Simulation summary

Task: estimate the r2SCAN ΔSCF on r2SCAN+rVV10 geometries result for a Cl atom (in Cl3Si; bonded to Si, and to Hf of the surface) of the adsorbed product of the step SiCl4 → SiCl3* + Cl* on clean m-HfO2(-111) (adsorbed at a surface density of 0.76 × 10¹⁴ per cm²) (remark: not checked against measurements; the product may have lower forms).
Answer: EB(Cl 2p3/2) − EB(Cl 2p3/2, Cl bonded to Si in SiCl4 gas) -1.09 eV, Cl 2p3/2 binding-energy shift excluding final-state relaxation, relative to Cl bound to Si in gaseous SiCl4 0.20 eV and Cl 2p3/2 BE shift due to final-state effects, referenced to Cl bound to Si in SiCl4 vapor -1.29 eV

Q: What does hybrid DFT (HSE06) give for Cu on the Si site in sinoite (Si2N2O) (N↑ − N↓ equivalent to 2 μB at q = -1 and 1 μB at q = -2) (remark: such energies were too low in their lab check)?
A: The vertical photoluminescence energy for electron capture at charge -1 is 3.30 eV, the E_abs for electron photoemission to the conduction band from q = -2 (vertical) is 4.70 eV, the Eem for hole capture at q = -2 (vertical, if radiative) is 1.90 eV and the vertical photoionization energy for hole emission from charge state -1 is 3.30 eV.

Task: estimate the PBEsol on HSE06 geometries result for Ir on the Ga site in β-Ga2O3 (charge +1, spin 1/2, on the Ga site with 6 O at a mean 2.00 Å, about Cs symmetry, nucleus: Ga with 6 O at 1.92 to 2.10 Å, 3.1 Å from the atom with the most spin, mean of 2 alike) (remark: the isotropic part lacks core polarization).
Answer: isotropic hf interaction constant a of ⁶⁹Ga -12.6 MHz and ⁶⁹Ga anisotropic hyperfine parameter b (A∥ = a + 2b) 0.40 MHz

Task: estimate the DFT (r2SCAN) result for O at an interstitial site in CoSi2 (cobalt silicide) (Fm-3m) (other low-energy O position, 2 Si + 2 Co coordination, distance to nearest ideal Si site 1.33 Å) (remark: not checked against measurements).
Answer: relative energy above the r2SCAN lowest-energy site, where O has 2 Si nearest neighbors and host Co atoms are relaxed off their lattice sites, no ZPE 0.04 eV

Task: estimate the DFT (r2SCAN) result for Cl migration by the interstitial mechanism in Ti2CN (I41/amd) (at rest Cl takes a site of C and pushes that atom out, at the highest saddle for diffusion in three dimensions, Cl next to 2 N and 4 Ti and 2 C, host N displaced off the lattice sites) (remark: rough, from a coarse k-mesh).
Answer: relaxation volume 24.7 Å³

Q: What does r2SCAN+rVV10 give for the ligand transfer F* + In(CH3)3 → CH3* + InF(CH3)2, which hands CH3 to a top Zr atom (originally bonded to 6 F) on β-ZrF4(100) (1.54 nm² cell)?
A: The bond distance of the new C–Zr bond in the final state is 2.17 Å.

Q: What does harmonic transition-state theory on optB88-vdW//rev-vdW-DF2 give for breakdown of SiF3N(CH3)2 already adsorbed on Si/Ti-terminated Ti5Si3(0001) into N(CH3)2* and SiF3* (remark: the same calculation in rev-vdW-DF2 missed its lab check on barriers; the program warned about an electronic state)?
A: The log10 of the forward rate constant in s⁻¹ at 200 °C is 8.0, the log10 of the forward rate constant in s⁻¹ at 300 °C is 9.0, the log10 of the forward rate constant in s⁻¹ at 400 °C is 9.6, the log10 of the reverse reaction rate per site in s⁻¹ at unit coverages and 300 °C is 3.2 and the common logarithm of the reaction probability per molecule striking the surface from the gas at 300 °C is 0.0.

Task: estimate the rev-vdW-DF2//r2SCAN+rVV10 result for the reaction O-H* + GeCl4 + MeNH2 → O-GeCl3* + MeNH2·HCl (first ligand exchange) on α-cristobalite SiO2(101) with 4.9 single silanols per nm² (1.63 nm² cell) (remark: r2SCAN+rVV10 missed its lab check on barriers).
Answer: intrinsic activation energy (adsorbed state to transition state) 0.32 eV, relative energy of the TS (separated reactants = 0) -1.00 eV, backward activation energy from the adsorbed product complex 0.74 eV and overall energy barrier including desorption (largest rise from any state to a subsequent one) 1.32 eV

Q: What does PBEsol with a finer k-mesh on r2SCAN+rVV10 geometries give for a shorted MFM stack of RuAl(110)/o-Hf0.5Zr0.5O2(001) (Pca21)/RuAl(110) (8-cation-plane ordered film, CsCl-type RuAl strained to the film lattice, abrupt single-domain model, cubic fluorite as the zero of polarization, 1/2 H added for every outermost cation at the top interface, P directed toward it) (remark: not checked against measurements; includes any change in the interface's reconstruction)?
A: The hydrogenation energy of the interface relative to the stoichiometric one, referenced to H2 at 0 K, uncorrected is -0.66 eV per H added.

Task: estimate the rev-vdW-DF2 result for the reaction Cu(hfac)(cod)* → Cu(cod)* + hfac* on Al-terminated θ-CuAl2(001) precovered with 1.6 hfac per nm² (1.83 nm² cell, cod: 1,5-cyclooctadiene, hfac: hexafluoroacetylacetonate) (remark: this method missed its lab check on clean surfaces' barriers; the surface itself rearranges; the layer rearranges into a higher form than its reference, and a lower one may exist; an adsorbed state may be short-lived; it may split as it lands; the barrier may be far too high, as the path may not begin at the reactant's lowest pose).
Answer: energy barrier for the surface reaction from the adsorbed initial state 1.05 eV

Q: What does binary-encounter-Bethe (BEB) theory on Hartree-Fock orbitals with an ωB97M-V threshold give for gaseous Mn(SiH3)(CO)5 (name: pentacarbonyl(silyl)manganese) (remark: not checked against measurements; its ionization threshold is unsure)?
A: The σ_ion (total, electron impact, 70 eV) is 19.0 Å², the σ_ion (total, electron impact, 100 eV) is 19.5 Å², the σ_ion (total, electron impact, 200 eV) is 16.8 Å², the σ_ion (total, electron impact, 500 eV) is 10.6 Å² and the σ_ion (total, electron impact, 1000 eV) is 6.60 Å².

Task: estimate the HSE06 on r2SCAN geometries result for an O atom (bonded to 4 In; 3.94 Å from the defect) at an O vacancy holding one H (charge -1; as H on metal; the missing O was bonded to 4 In; nearest metals In at 2.0 Å, In at 2.4 Å, Zn at 2.6 Å, In at 2.8 Å and In at 2.8 Å) in amorphous In-Ga-Zn oxide (In:Ga:Zn = 10:1:1) (remark: such values missed their lab check; a learned potential made the glass; it may ionize in a larger cell; metals trap two of the electrons, and in HSE06 such forms are almost never as stable as charge +1; includes a lasting rearrangement of the glass).
Answer: oxygen-17 quadrupolar coupling C_Q 2.97 MHz

Task: estimate the LC-ωPBE-D3(BJ)/SMD//B3LYP-D4 with no outer waters and a literature proton hydration energy result for the aqueous half-reaction [Ce(NO3)(H2O)8]³⁺ + e⁻ ⇌ [Ce(NO3)(H2O)7]²⁺ + H2O (ligand, in any protonation state: nitrate) (remark: the same calculation in ωB97M-V/SMD missed its lab check; the method's mean absolute error on like measurements is 0.44 V).
Answer: E° vs SHE 3.34 V

Task: estimate the DD-r2SCAN result for P on the N site in wurtzite AlN (spin state with total moment 0 μB for defect charge +2 and 1 μB for defect charge +1, metastable form of the defect at charge +2) (remark: a lower electronic state was found; one vibration describes it poorly; such values missed their lab check).
Answer: Huang–Rhys factor in charge state +2, starting from the geometry of charge state +1 22, 1D effective phonon energy ħΩ, charge +2, +2/+1 CCD 47 meV, Huang–Rhys factor in charge state +1, starting from the geometry of charge state +2 58, 1D effective phonon energy ħΩ, charge +1, +2/+1 CCD 56 meV and PL FWHM (0 K, electron capture, initial charge +2) 0.56 eV

Q: What does DFT (r2SCAN) give for S trapped at a vacancy of Ru in RuO2 (ruthenium oxide) (P4_2/mnm) (S adjacent to 3 O, relative to the defect-free crystal and gas-phase S2, pure Ru as reservoir for the removed Ru) (remark: not checked against measurements; run without spin, though r2SCAN would give the crystal moments)?
A: The solution energy without ZPE correction is 2.09 eV and the ZPE-corrected solution energy is 2.16 eV.

Q: What does HSE06 on r2SCAN geometries give for an O atom (bonded to 1 In, 1 Ga and 1 Zn; to 1 In, 1 Ga and 2 Zn without the defect; 3.16 Å from the defect) at an O vacancy with one H 4.8 Å away (charge -1; as H on metal; the missing O was bonded to 1 In and 2 Zn; the metals nearest to the vacant site are In at 1.4 Å, Zn at 2.0 Å, Zn at 2.5 Å, Zn at 3.1 Å and Zn at 3.3 Å) in non-crystalline In–Ga–Zn oxide with [In]:[Ga]:[Zn] = 1:1:2 (remark: such values missed their lab check; a learned potential made the glass; metals trap two of the electrons, and in HSE06 such forms are almost never as stable as charge +1)?
A: The oxygen-17 quadrupolar coupling C_Q is -5.37 MHz.

Task: estimate the HSE06 on r2SCAN geometries result for an In atom (with a share of the trapped electrons; neighbours O at 2.08, 2.10, 2.11 and 2.20 Å; nearest metal In at 2.86 Å; 2.07 Å from the defect) at an O vacancy (charge 0; the missing O was bonded to 2 In and 1 Zn; nearest metals In at 1.8 Å, Zn at 2.0 Å, In at 2.1 Å, In at 3.5 Å and Ga at 3.5 Å) in non-crystalline In–Ga–Zn oxide with [In]:[Ga]:[Zn] = 4:2:3 (remark: such values missed their lab check, which had only other elements; a learned potential made the glass).
Answer: ¹¹⁵In quadrupolar coupling constant C_Q 139 MHz and ηQ 0.40

Q: What does DFT (r2SCAN) give for SnO2 (tin oxide) (P4_2/mnm) (rutile-type lattice, shear plane (110), shear direction [001], with relaxation of all other stresses)?
A: The strain along the plane normal under 1.4% shear is 0.0 %, the strain along the plane normal under 3.5% shear is 0.1 %, the strain along the plane normal under 7% shear is 0.2 %, the strain along the plane normal under 10.5% shear is 0.5 %, the strain along the plane normal under 14% shear is 0.9 % and the strain along the plane normal under 17.5% shear is 1.4 %.

Task: estimate the HSE06 on r2SCAN geometries result for an O atom (bonded to 2 In and 1 Ga; 3.76 Å from the defect) at interstitial H (charge +1; as a hydroxyl; nearest metals Ga at 2.4 Å, In at 2.6 Å, Ga at 3.1 Å, Ga at 3.2 Å and In at 3.2 Å) in amorphous In-Ga mixed oxide with a molar In-to-Ga ratio of 1:2 (remark: such values missed their lab check; a learned potential made the glass; includes a lasting rearrangement of the glass).
Answer: oxygen-17 quadrupolar coupling C_Q 6.30 MHz

Task: estimate the r2SCAN+rVV10 result for the reaction PH3(g) → PH2* + H* (dissociative adsorption; PH2 goes to the Ga atom and H to the P atom) at two bonded surface atoms (bare Ga and bare P) on clean GaAs(110) (1.35 nm² cell) (remark: not checked against measurements).
Answer: pre-reaction adsorption energy, negative when bound -0.84 eV and reaction energy relative to the separated reactants -0.90 eV

Q: What does DFT (r2SCAN) give for hydrogen interstitial (H_i) in amorphous In-Sn oxide with In:Sn = 5:1 (charge -1, H bonded to an O whose In neighbours lie at 2.12 and 2.16 Å, next O at 1.58 Å from the H) (remark: a learned potential made the glass; this method's wavenumbers just missed their lab check)?
A: The ω(O-H), harmonic stretch is 2840 cm-1, the length of the O–H bond is 1.006 Å and the net charge on H by Bader partitioning is 0.59 e.

Q: What does hybrid DFT (HSE06) give for a complex of S on the C site and a Si-site vacancy in 4H-SiC (4H polytype, charge -1, spin 1/2, on the hexagonal site of C and the quasi-cubic site of Si, about C1 symmetry, nucleus: C with 4 Si at 1.88 to 1.90 Å, 2.9 Å from the atom with the most spin)?
A: The smallest-magnitude principal value of the ¹³C hyperfine tensor is 14.7 MHz, the intermediate-magnitude principal value of the ¹³C hyperfine tensor is 14.8 MHz, the principal ¹³C hyperfine coupling constant of largest magnitude is 27.4 MHz and the core contribution to A_iso(¹³C) is -4.07 MHz.

Q: What does DFT (LDA) give for perovskite-structured NaNbO3 (fully relaxed, space group R3c, pseudocubic a ≤ b ≤ c, single-domain response at constant strain, 0 K) (remark: the same calculation in r2SCAN+rVV10 missed its lab check; functionals give different space groups; the cell is polar, so this may be a frozen ferroelectric's response)?
A: The effective dielectric constant along the c axis over a ±1 MV/cm field range is 53.5, the dielectric polarization induced by a c-axis bias of 1 MV/cm of the stiffer polarity is 3.88 μC/cm², the stored energy density at 1 MV/cm along c (stiffer field polarity) is 1.83 J/cm³, the induced polarization P_ind at E = 1 MV/cm (along c, softer polarity) is 5.42 μC/cm² and the c-axis energy storage density (ESD) at 1 MV/cm for the softer polarity is 2.89 J/cm³.

Q: What does RPBE on r2SCAN geometries give for In migration by the interstitial mechanism in RhSi (Pnma) (axes b < a < c) (remark: not checked against measurements)?
A: The Em along [010] is 1.91 eV, the Em (3D) is 1.95 eV and the formation energy of the highest transition state for In migration, referenced to bulk In is 5.56 eV.